Simulation summary

Calculations on CuSe2Y (#12) (T = 300 K) with DFT (r2SCAN) yield an upper cut-off frequency enclosing 50% of the integrated spectral thermal conductivity κ(ω) for 100 nm grains of 45 cm^-1 and an upper cut-off frequency enclosing 90% of the integrated spectral thermal conductivity κ(ω) for 100 nm grains of 116 cm^-1.
With DFT (r2SCAN), we obtain for La3O24Y13 (#5) a highest phonon frequency ω_max of 608 cm^-1, a highest Γ-point LO phonon wavenumber of 608 cm^-1, an arithmetic mean of the phonon frequencies of 306 cm^-1, an equivalent Debye temperature for the first phonon frequency moment of 588 K, a maximum phonon gap of 36 cm^-1 and a ZPVE of 57.0 meV atom⁻¹.
Calculations on the Al 2p core level of MAB phase Mn2AlB2 (Cmmm) (reference: aluminium, in space group 225) with DFT (r2SCAN) yield an electron binding energy with the Fermi level taken as zero of 72.42 eV, a XPS chemical shift of -0.28 eV, an initial-state shift of -0.71 eV and a final-state screening contribution to the chemical shift of 0.43 eV.
With r²SCAN+U, we obtain for O4WZn2 (#15) an average vibrational frequency of the zinc atoms of 139 cm^-1, an average vibrational frequency of the tungsten atoms of 198 cm^-1 and an average vibrational frequency of the oxygen atoms of 456 cm^-1.
Calculations on CuO8P2Sr2 (#12) (T = 300 K) with DFT (r2SCAN) yield a lattice contribution to the thermal conductivity of 3.0 W/(m K), an isotopically pure lattice thermal conductivity of 3.0 W/(m K), a lattice thermal conductivity κ_L for 100 nm grains of 2.4 W/(m K), a thermal diffusivity α (lattice only) of 1.5 mm²/s, a constant-volume volumetric heat capacity ρc_v of 2.02 MJ/(m³ K) and a specific-heat-weighted anharmonic phonon linewidth in percent of frequency of 2.6.
Calculations on free carriers (electrons) in Ba2BiNbO6 (#148) with HSE06 + SOC yield a Seebeck coefficient at room temperature and a carrier concentration of 1e+18 cm⁻³ of -503 μV K⁻¹, a Seebeck coefficient at room temperature and a carrier concentration of 1e+19 cm⁻³ of -307 μV K⁻¹, a Seebeck coefficient at room temperature and a carrier concentration of 1e+20 cm⁻³ of -134 μV K⁻¹ and a Seebeck coefficient at room temperature and a carrier concentration of 1e+21 cm⁻³ of -45 μV K⁻¹.
With HSE06 + SOC, we obtain for Cd4SSeTe2 (#121) a Seebeck coefficient at zero doping and 600 K with 1/τ(E) ∝ DOS(E) of -973 μV K⁻¹ and a Seebeck coefficient at zero doping and 900 K with 1/τ(E) ∝ DOS(E) of -660 μV K⁻¹.
Calculations on free carriers (electrons) in CdNa2Sb2Yb (#26) with HSE06 + SOC yield a (S²σ/τ)_max at room temperature of 8.4 ×10¹⁰ W/(m K² s), a (S²σ/τ)_max at T = 600 K of 28 ×10¹⁰ W/(m K² s) and a (S²σ/τ)_max at T = 900 K of 52 ×10¹⁰ W/(m K² s).
Calculations on electrons in LaBi5O9 (Cm) with HSE06 + SOC yield a Seebeck coefficient at 600 K and a carrier concentration of 1e+18 cm⁻³ of -632 μV K⁻¹, a Seebeck coefficient at 600 K and a carrier concentration of 1e+19 cm⁻³ of -433 μV K⁻¹, a Seebeck coefficient at 600 K and a carrier concentration of 1e+20 cm⁻³ of -238 μV K⁻¹ and a Seebeck coefficient at 600 K and a carrier concentration of 1e+21 cm⁻³ of -74 μV K⁻¹.
Calculations on HfMoO4 (#12) (T = 600 K) with r²SCAN+U yield a lattice contribution to the thermal conductivity of 11 W/(m K), an isotopically pure lattice thermal conductivity of 11 W/(m K), a lattice thermal conductivity κ_L for 100 nm grains of 8.0 W/(m K), a thermal diffusivity α (lattice only) of 3.6 mm²/s, a constant-volume volumetric heat capacity ρc_v of 3.16 MJ/(m³ K) and a specific-heat-weighted anharmonic phonon linewidth in percent of frequency of 3.1.
Calculations on Cu2S4TiZn (#121) with DFT (r2SCAN) (remark: signs depend on the cell's orientation) yield a piezoelectric strain tensor component d14 of 0.4 pC/N and a piezoelectric strain tensor component d36 of -4.4 pC/N.
Calculations on aluminium vanadate (#2) with DFT (r2SCAN) yield an average vibrational frequency of the aluminum atoms of 408 cm^-1, an average vibrational frequency of the vanadium atoms of 429 cm^-1 and an average vibrational frequency of the oxygen atoms of 478 cm^-1.